DFT results

Compound	Symmetry	Case	Functional	Result
rhombohedral ordered Ge0.375Si0.625	No. 160	-1.6% [0001] uniaxial strain	r2SCAN	lowest q = 0 optical phonon frequency ν_opt (minus sign if imaginary) 63.50 cm-1
trigonal ordered InP0.5As0.5	No. 156	biaxially strained by +1.2% in the (0001) plane	SevenNet-0 (machine-learned potential)	lowest q = 0 optical phonon frequency ν_opt (minus sign if imaginary) 37.49 cm-1
orthorhombic AlGaIn2Sb4	No. 25	-	PBEsol	lowest q = 0 optical phonon frequency ν_opt (minus sign if imaginary) 35.23 cm-1; orientation-averaged phonon thermal conductivity at 300 K 9.409 W/m-K; average lattice thermal conductivity of the isotopically pure crystal at 300 K 9.474 W/m-K
trigonal Al2AsBi2In	No. 156	-	r2SCAN	lowest q = 0 optical phonon frequency ν_opt (minus sign if imaginary) 27.21 cm-1
Zr3PtCu2Al3	P-62m	-	HSE06	lowest q = 0 optical phonon frequency ν_opt (minus sign if imaginary) 122.2 cm-1
rhombohedral CdMgSTe	No. 160	-	r2SCAN	lowest q = 0 optical phonon frequency ν_opt (minus sign if imaginary) 53.42 cm-1; orientation-averaged phonon thermal conductivity at 300 K 7.194 W/m-K; lattice thermal conductivity κ⊥ (normal to c) at 300 K 8.255 W/m-K; average lattice thermal conductivity of the isotopically pure crystal at 300 K 7.428 W/m-K
chalcopyrite CuGaS2	No. 122	-2% [110] uniaxial strain	PET-OMat-S (machine-learned potential)	lowest q = 0 optical phonon frequency ν_opt (minus sign if imaginary) 75.36 cm-1
monoclinic As2Se3	No. 14	-	HSE06+D3(BJ)	lowest q = 0 optical phonon frequency ν_opt (minus sign if imaginary) 25.48 cm-1
tetragonal CrCu5	No. 123	using the CrNi5 cell parameters	r2SCAN	lowest q = 0 optical phonon frequency ν_opt (minus sign if imaginary) 113.5 cm-1
CaCuF6	R-3	-	SevenNet-l3i5 (machine-learned potential)	lowest q = 0 optical phonon frequency ν_opt (minus sign if imaginary) 96.28 cm-1
trigonal Al6BInN8	No. 156	-	PBEsol	lowest q = 0 optical phonon frequency ν_opt (minus sign if imaginary) 61.71 cm-1
hexagonal Ge2Mo3SiTi3	No. 189	+2% [0001] uniaxial strain	PBEsol	lowest q = 0 optical phonon frequency ν_opt (minus sign if imaginary) 123.0 cm-1